compound & symmetry & system & theory & remark & result \\
\hline
ordered Hf$_{0.5}$Zr$_{0.5}$O$_2$ & Pc, No. 7 & Ta–Si complex (Ta$_{Hf}$–Si$_{Hf}$), polar orthorhombic phase, Hf and Zr in alternate (001) planes, charge +1, atom: Ta with 7 O at 1.91 to 2.29 Å, part of the defect & HSE06 ΔSCF on r2SCAN geometries & such values missed their lab check, which had only other elements; the frozen core may make Ta's shifts 10 to 20% too large & Ta 4f core-level shift with respect to Ta_Hf in the +1 charge state -0.35 eV \\
monoclinic HfO2(001) between TaN(001) electrodes & - & Ta atom (bonded to 5 N at 2.08 to 2.75 Å and 1 Cl at 2.48 Å; bonded to the added Cl; in the electrode's outer plane) at Cl on O's site (2.2 Å into the monoclinic HfO2(001) from the electrode's outer plane) in a stack & LAK ΔSCF on r2SCAN geometries & atoms' shifts narrowly missed their lab check; one small model of the interface; the stack has a lower, rebuilt form & Ta 4f core-level shift (CLS) referenced to the same atom in the defect-free cell -0.14 eV \\